## antipolar orthorhombic (Pbca) Hf0.5Zr0.5O2 doped with 6.25 cat.% Ti, film constrained in plane to the (001) net of the polar phase, biaxially strained by -3%, own lowest-energy orientation, alloy modeled by one Hf15Zr15Ti2O64 SQS
HSE06 on r²SCAN+rVV10 geometries results
remark: not checked against measurements
offset of the highest occupied level from that of the polar Pca2_1 film, aligned at the anions: -0.23 eV
CBM position referenced to the CBM of the polar Pca21 film, using anion alignment: -0.23 eV

## Mg-doped tetragonal (P42/nmc) ZrO2 with Mg on 3.12% of cation sites and compensating vacancies on 1.56% of O sites, film constrained in plane to the (001) net of the polar phase, biaxially strained by -3%, own lowest-energy orientation, alloy modeled by one Zr31MgO63 SQS
HSE06 on r²SCAN+rVV10 geometries results
remark: not checked against measurements
offset of the highest occupied level from that of the polar Pca2_1 film, aligned at the anions: -0.03 eV
CBM position referenced to the CBM of the polar Pca21 film, using anion alignment: 0.34 eV

## tetragonal (P42/nmc) HfO2 with Mg on 3.12% of the cation sites and compensating vacancies on 1.56% of the O sites, clamped to the polar phase's (111) plane at -1% biaxial strain, in its own lowest orientation, one quasi-random Hf31MgO63 cell
HSE06 on r²SCAN+rVV10 geometries results
remark: not checked against measurements; the tetragonal cell is distorted, and is tetragonal only on average
offset of the highest occupied level from that of the polar Pca2_1 film, aligned at the anions: -0.07 eV
CBM position referenced to the CBM of the polar Pca21 film, using anion alignment: 0.58 eV

## antipolar orthorhombic (Pbca) ZrO2 with Al on 6.25% of the cation sites and compensating vacancies on 1.56% of the O sites, clamped to the polar phase's (111) plane at +1% biaxial strain, in its own lowest orientation, one quasi-random Zr30Al2O63 cell
HSE06 on r²SCAN+rVV10 geometries results
remark: not checked against measurements
offset of the highest occupied level from that of the polar Pca2_1 film, aligned at the anions: 0.01 eV
CBM position referenced to the CBM of the polar Pca21 film, using anion alignment: 0.10 eV

## polar orthorhombic (Pca21) HfO2 with uncompensated vacancies on 3.12% of the O sites, clamped to the polar phase's (111) plane at -2% biaxial strain, in its own lowest orientation, Hf32O62 cell
HSE06 on r²SCAN+rVV10 geometries results
remark: not checked against measurements
offset of the highest occupied level from that of the polar Pca2_1 film, aligned at the anions: 0.00 eV
CBM position referenced to the CBM of the polar Pca21 film, using anion alignment: 0.00 eV

## tetragonal (P42/nmc) Hf0.5Zr0.5O2 with Gd on 6.25% of the cation sites and compensating vacancies on 1.56% of the O sites, clamped to the polar phase's (111) plane at -1% biaxial strain, in its own lowest orientation, one quasi-random Hf15Zr15Gd2O63 cell
HSE06 on r²SCAN+rVV10 geometries results
remark: not checked against measurements; 4f levels left out
offset of the highest occupied level from that of the polar Pca2_1 film, aligned at the anions: -0.02 eV
CBM position referenced to the CBM of the polar Pca21 film, using anion alignment: 0.83 eV

## monoclinic ZrO2, space group P21/c, with Y on 6.25% and Nb on 6.25% of cation sites, film constrained in plane to the (001) net of the polar phase, biaxially strained by -2%, own lowest-energy orientation, alloy modeled by one Zr28Y2Nb2O64 SQS
HSE06 on r²SCAN+rVV10 geometries results
remark: not checked against measurements
offset of the highest occupied level from that of the polar Pca2_1 film, aligned at the anions: -0.12 eV
CBM position referenced to the CBM of the polar Pca21 film, using anion alignment: -0.08 eV

## antipolar orthorhombic (Pbca) Hf0.5Zr0.5O2 with Sc on 6.25% of the cation sites and compensating vacancies on 1.56% of the O sites, clamped to the polar phase's (111) plane at 0% biaxial strain, in its own lowest orientation, one quasi-random Hf15Zr15Sc2O63 cell
HSE06 on r²SCAN+rVV10 geometries results
remark: not checked against measurements
offset of the highest occupied level from that of the polar Pca2_1 film, aligned at the anions: -0.10 eV
CBM position referenced to the CBM of the polar Pca21 film, using anion alignment: 0.01 eV

## Gd-doped tetragonal (P42/nmc) ZrO2 with Gd on 6.25% of cation sites and compensating vacancies on 1.56% of O sites, film constrained in plane to the (001) net of the polar phase, biaxially strained by -1%, own lowest-energy orientation, alloy modeled by one Zr30Gd2O63 SQS
HSE06 on r²SCAN+rVV10 geometries results
remark: not checked against measurements; 4f levels left out
offset of the highest occupied level from that of the polar Pca2_1 film, aligned at the anions: -0.12 eV
CBM position referenced to the CBM of the polar Pca21 film, using anion alignment: 0.45 eV

## Pca2₁ HfO2, +3% biaxial strain relative to the polar phase's (111) plane, lowest-energy orientation for this phase
HSE06 on r²SCAN+rVV10 geometries results
remark: not checked against measurements
offset of the highest occupied level from that of the polar Pca2_1 film, aligned at the anions: 0.00 eV
CBM position referenced to the CBM of the polar Pca21 film, using anion alignment: 0.00 eV

## barium-doped HfO2 in the polar Pca2_1 phase, Ba on 3.12% of cation sites with compensating V_O on 1.56% of O sites, film constrained in plane to the (111) net of the polar phase, biaxially strained by 0%, own lowest-energy orientation, alloy modeled by one Hf31BaO63 SQS
HSE06 on r²SCAN+rVV10 geometries results
remark: not checked against measurements
offset of the highest occupied level from that of the polar Pca2_1 film, aligned at the anions: 0.00 eV
CBM position referenced to the CBM of the polar Pca21 film, using anion alignment: 0.00 eV

## vacancy-compensated Sr-doped ZrO2 (monoclinic, P21/c) with 3.12% Sr on cation sites and 1.56% vacancies on O sites, film constrained in plane to the (001) net of the polar phase, biaxially strained by +3%, own lowest-energy orientation, alloy modeled by one Zr31SrO63 SQS
HSE06 on r²SCAN+rVV10 geometries results
remark: not checked against measurements
offset of the highest occupied level from that of the polar Pca2_1 film, aligned at the anions: -0.03 eV
CBM position referenced to the CBM of the polar Pca21 film, using anion alignment: 0.27 eV

## polar o-Hf0.5Zr0.5O2 with 6.25% of the cations replaced by Ce, film constrained in plane to the (111) net of the polar phase, biaxially strained by -2%, own lowest-energy orientation, alloy modeled by one Hf15Zr15Ce2O64 SQS
HSE06 on r²SCAN+rVV10 geometries results
remark: not checked against measurements
offset of the highest occupied level from that of the polar Pca2_1 film, aligned at the anions: 0.00 eV
CBM position referenced to the CBM of the polar Pca21 film, using anion alignment: 0.00 eV

## Y-doped tetragonal (P42/nmc) ZrO2 with Y on 6.25% of cation sites and compensating vacancies on 1.56% of O sites, film constrained in plane to the (111) net of the polar phase, biaxially strained by 0%, own lowest-energy orientation, alloy modeled by one Zr30Y2O63 SQS
HSE06 on r²SCAN+rVV10 geometries results
remark: not checked against measurements
offset of the highest occupied level from that of the polar Pca2_1 film, aligned at the anions: -0.15 eV
CBM position referenced to the CBM of the polar Pca21 film, using anion alignment: 0.68 eV

## tetragonal (P42/nmc) ZrO2, clamped to the polar phase's (001) plane at -2% biaxial strain, in its own lowest orientation
HSE06 on r²SCAN+rVV10 geometries results
remark: not checked against measurements
offset of the highest occupied level from that of the polar Pca2_1 film, aligned at the anions: -0.16 eV
CBM position referenced to the CBM of the polar Pca21 film, using anion alignment: 0.02 eV

## Ca:ZrO2 in the antipolar Pbca phase, 3.12 cation% Ca, with compensating V_O on 1.56% of O sites, film constrained in plane to the (001) net of the polar phase, biaxially strained by -3%, own lowest-energy orientation, alloy modeled by one Zr31CaO63 SQS
HSE06 on r²SCAN+rVV10 geometries results
remark: not checked against measurements
offset of the highest occupied level from that of the polar Pca2_1 film, aligned at the anions: -0.20 eV
CBM position referenced to the CBM of the polar Pca21 film, using anion alignment: -0.03 eV

## Pbca-Hf0.5Zr0.5O2 (antipolar orthorhombic polymorph), film constrained in plane to the (001) net of the polar phase, biaxially strained by -3%, own lowest-energy orientation, alloy modeled by one Hf16Zr16O64 SQS
HSE06 on r²SCAN+rVV10 geometries results
remark: not checked against measurements
offset of the highest occupied level from that of the polar Pca2_1 film, aligned at the anions: -0.24 eV
CBM position referenced to the CBM of the polar Pca21 film, using anion alignment: -0.19 eV

## antipolar orthorhombic (Pbca) Hf0.5Zr0.5O2 with Ga on 6.25% of the cation sites and compensating vacancies on 1.56% of the O sites, clamped to the polar phase's (111) plane at +1% biaxial strain, in its own lowest orientation, one quasi-random Hf15Zr15Ga2O63 cell
HSE06 on r²SCAN+rVV10 geometries results
remark: not checked against measurements
offset of the highest occupied level from that of the polar Pca2_1 film, aligned at the anions: -0.02 eV
CBM position referenced to the CBM of the polar Pca21 film, using anion alignment: 0.23 eV

## polar o-ZrO2 with 6.25% of the cations replaced by Ti, film constrained in plane to the (111) net of the polar phase, biaxially strained by -1%, own lowest-energy orientation, alloy modeled by one Zr30Ti2O64 SQS
HSE06 on r²SCAN+rVV10 geometries results
remark: not checked against measurements
offset of the highest occupied level from that of the polar Pca2_1 film, aligned at the anions: 0.00 eV
CBM position referenced to the CBM of the polar Pca21 film, using anion alignment: 0.00 eV

## vacancy-compensated Ca-doped HfO2 (monoclinic, P21/c) with 3.12% Ca on cation sites and 1.56% vacancies on O sites, film constrained in plane to the (111) net of the polar phase, biaxially strained by -1%, own lowest-energy orientation, alloy modeled by one Hf31CaO63 SQS
HSE06 on r²SCAN+rVV10 geometries results
remark: not checked against measurements; the monoclinic phase is strongly distorted
offset of the highest occupied level from that of the polar Pca2_1 film, aligned at the anions: -0.01 eV
CBM position referenced to the CBM of the polar Pca21 film, using anion alignment: 0.21 eV

## antipolar orthorhombic (Pbca) ZrO2 doped with 6.25 cat.% Ce, film constrained in plane to the (001) net of the polar phase, biaxially strained by 0%, own lowest-energy orientation, alloy modeled by one Zr30Ce2O64 SQS
HSE06 on r²SCAN+rVV10 geometries results
remark: not checked against measurements
offset of the highest occupied level from that of the polar Pca2_1 film, aligned at the anions: -0.12 eV
CBM position referenced to the CBM of the polar Pca21 film, using anion alignment: 0.04 eV

## monoclinic (P21/c) Hf0.5Zr0.5O2 with Ca on 3.12% of the cation sites and compensating vacancies on 1.56% of the O sites, clamped to the polar phase's (001) plane at -2% biaxial strain, in its own lowest orientation, one quasi-random Zr16Hf15CaO63 cell
HSE06 on r²SCAN+rVV10 geometries results
remark: not checked against measurements
offset of the highest occupied level from that of the polar Pca2_1 film, aligned at the anions: -0.08 eV
CBM position referenced to the CBM of the polar Pca21 film, using anion alignment: 0.07 eV

## tetragonal (P42/nmc) HfO2 with Ti on 6.25% of the cation sites, clamped to the polar phase's (111) plane at +2% biaxial strain, in its own lowest orientation, one quasi-random Hf30Ti2O64 cell
HSE06 on r²SCAN+rVV10 geometries results
remark: not checked against measurements; the tetragonal cell is distorted, and is tetragonal only on average
offset of the highest occupied level from that of the polar Pca2_1 film, aligned at the anions: -0.06 eV
CBM position referenced to the CBM of the polar Pca21 film, using anion alignment: 0.26 eV

## La:Hf0.5Zr0.5O2 in the antipolar Pbca phase, 6.25 cation% La, with compensating V_O on 1.56% of O sites, film constrained in plane to the (001) net of the polar phase, biaxially strained by -1%, own lowest-energy orientation, alloy modeled by one Hf15Zr15La2O63 SQS
HSE06 on r²SCAN+rVV10 geometries results
remark: not checked against measurements
offset of the highest occupied level from that of the polar Pca2_1 film, aligned at the anions: -0.04 eV
CBM position referenced to the CBM of the polar Pca21 film, using anion alignment: 0.05 eV

## P42/nmc Hf0.5Zr0.5O2 containing 1.56% uncompensated V_O per O site, film constrained in plane to the (001) net of the polar phase, biaxially strained by -2%, own lowest-energy orientation, alloy modeled by one Hf16Zr16O63 SQS
HSE06 on r²SCAN+rVV10 geometries results
remark: not checked against measurements
offset of the highest occupied level from that of the polar Pca2_1 film, aligned at the anions: 0.27 eV
CBM position referenced to the CBM of the polar Pca21 film, using anion alignment: 0.06 eV

## Al-doped tetragonal (P42/nmc) HfO2 with Al on 6.25% of cation sites and compensating vacancies on 1.56% of O sites, film constrained in plane to the (111) net of the polar phase, biaxially strained by +2%, own lowest-energy orientation, alloy modeled by one Hf30Al2O63 SQS
HSE06 on r²SCAN+rVV10 geometries results
remark: not checked against measurements; the tetragonal cell is distorted, and is tetragonal only on average
offset of the highest occupied level from that of the polar Pca2_1 film, aligned at the anions: -0.10 eV
CBM position referenced to the CBM of the polar Pca21 film, using anion alignment: 0.43 eV

## strontium-doped HfO2 in the polar Pca2_1 phase, Sr on 3.12% of cation sites with compensating V_O on 1.56% of O sites, film constrained in plane to the (001) net of the polar phase, biaxially strained by -3%, own lowest-energy orientation, alloy modeled by one Hf31SrO63 SQS
HSE06 on r²SCAN+rVV10 geometries results
remark: not checked against measurements
offset of the highest occupied level from that of the polar Pca2_1 film, aligned at the anions: -0.08 eV
CBM position referenced to the CBM of the polar Pca21 film, using anion alignment: -0.12 eV

## polar orthorhombic (Pca21) Hf0.5Zr0.5O2 with Ge on 6.25% of the cation sites, clamped to the polar phase's (111) plane at 0% biaxial strain, in its own lowest orientation, one quasi-random Hf15Zr15Ge2O64 cell
HSE06 on r²SCAN+rVV10 geometries results
remark: not checked against measurements
offset of the highest occupied level from that of the polar Pca2_1 film, aligned at the anions: 0.00 eV
CBM position referenced to the CBM of the polar Pca21 film, using anion alignment: 0.00 eV

## Y-doped tetragonal (P42/nmc) Hf0.5Zr0.5O2 with Y on 6.25% of cation sites and compensating vacancies on 1.56% of O sites, film constrained in plane to the (111) net of the polar phase, biaxially strained by +1%, own lowest-energy orientation, alloy modeled by one Hf15Zr15Y2O63 SQS
HSE06 on r²SCAN+rVV10 geometries results
remark: not checked against measurements; the tetragonal cell is distorted, and is tetragonal only on average
offset of the highest occupied level from that of the polar Pca2_1 film, aligned at the anions: -0.03 eV
CBM position referenced to the CBM of the polar Pca21 film, using anion alignment: 0.73 eV

## monoclinic (P21/c) HfO2 with Ce on 6.25% of the cation sites, clamped to the polar phase's (111) plane at -1% biaxial strain, in its own lowest orientation, one quasi-random Hf30Ce2O64 cell
HSE06 on r²SCAN+rVV10 geometries results
remark: not checked against measurements; the monoclinic phase is strongly distorted
offset of the highest occupied level from that of the polar Pca2_1 film, aligned at the anions: -0.18 eV
CBM position referenced to the CBM of the polar Pca21 film, using anion alignment: -0.05 eV

## Ge-doped t-ZrO2 (P42/nmc, 6.25% Ge on cation sites), film constrained in plane to the (111) net of the polar phase, biaxially strained by +1%, own lowest-energy orientation, alloy modeled by one Zr30Ge2O64 SQS
HSE06 on r²SCAN+rVV10 geometries results
remark: not checked against measurements
offset of the highest occupied level from that of the polar Pca2_1 film, aligned at the anions: -0.11 eV
CBM position referenced to the CBM of the polar Pca21 film, using anion alignment: 0.23 eV

## polar orthorhombic (Pca21) ZrO2 with Ba on 3.12% of the cation sites and compensating vacancies on 1.56% of the O sites, clamped to the polar phase's (111) plane at 0% biaxial strain, in its own lowest orientation, one quasi-random Zr31BaO63 cell
HSE06 on r²SCAN+rVV10 geometries results
remark: not checked against measurements
offset of the highest occupied level from that of the polar Pca2_1 film, aligned at the anions: 0.00 eV
CBM position referenced to the CBM of the polar Pca21 film, using anion alignment: 0.00 eV